Computed values

[harmonic transition-state theory on optB88-vdW//rev-vdW-DF2] the reaction SiHI3* → SiHI2* + I* on Si-terminated HfSi(210) (axes b < c < a) (remark: the same calculation in rev-vdW-DF2 missed its lab check on barriers; an adsorbate has partly split; it probably has a faster way to split; further bonds break past the saddle): log10 of the forward rate constant in s⁻¹ (200 °C) = 12.3, log10 of the forward rate constant in s⁻¹ (300 °C) = 12.4, log10 of the forward rate constant in s⁻¹ (400 °C) = 12.4, log10 of the backward rate constant in s⁻¹ (300 °C, per site at unit coverages) = 3.6